| Compound | Functional | Remark | Result |
|---|---|---|---|
| MoB2(10-14) (R-3m)/ZnS(10-10) (P6_3mc) [4H polytype] interface | r2SCAN+rVV10 | this method failed a lab check: work of separation | W_sep 1.15 J/m² |
| HfRu(100) (Pm-3m)/TiAlN2(001) (P4/mmm) [rock salt (100)] interface | r2SCAN+rVV10 | - | W_sep 3.57 J/m²; minimum distance across the interface d_min 2.25 Å; ΔΦ (film relative to the substrate) 2.43 eV |
| bilayer VSiTe3 | r2SCAN+rVV10 | this method failed a lab check: work of separation | work of separation W_sep 0.297 J/m² |
| AuSn(10-10) (P6_3/mmc)/SrAg5(10-10) (P6/mmm) interface | r2SCAN+rVV10 | - | W_sep 1.84 J/m²; minimum distance across the interface d_min 2.87 Å; ΔΦ (film relative to the substrate) 1.27 eV |